Calculated properties

With HSE, we obtain for trigonal PtSi₄C₄Sn in P3m1 ((11-20)-plane biaxial strain: +0.5%) an atomic volume of 12.7 Å³ per atom. Calculations on FeCu3 in P4/mmm with HSE yield a magnetic moment per atom of 0.00 μ_B/atom.